First-principles data

monoclinic ZrO$_2$, scandium dopant on a zirconium site neighboring a titanium dopant on a zirconium site, charge 0, spin 1/2, about C1 symmetry, nucleus: O with 2 Zr at 2.18 to 2.26 Å and 1 Sc at 2.19 Å, with the most spin; HSE06 (remark: a lower, rearranged state exists); Fermi contact hyperfine coupling a$_{iso}$ of ¹⁷O -44.5 MHz; anisotropic part b of the ¹⁷O hyperfine interaction (A∥ = a$_{iso}$ + 2b) -121 MHz; ¹⁷O NQCC -14.3 MHz; η 0.10; integrated spin magnetization in the atom's Voronoi volume 0.821 electrons; integrated s spin density inside the atomic PAW sphere 0.011 electrons
amorphous In-Ga-Zn-O (In:Ga:Zn = 1:2:1), Zn atom (bonded to 4 O; 2.31 Å from the defect) at an O vacancy (charge +2; the missing O was bonded to 1 In, 1 Ga and 1 Zn; nearest metals In at 2.1 Å, Zn at 2.3 Å, Ga at 2.6 Å, Ga at 3.7 Å and Ga at 3.9 Å); r²SCAN (remark: not checked against measurements; a learned potential made the glass; without the cell's charged background, about 0.2 eV higher per unit of positive charge; with the core hole its sign may differ); Zn 1s binding energy shift without final-state effects, relative to the Zn average in the defect-free film 0.33 eV; initial-state Zn 1s core-level shift (CLS) from the same atom's binding energy in the pristine structure 0.66 eV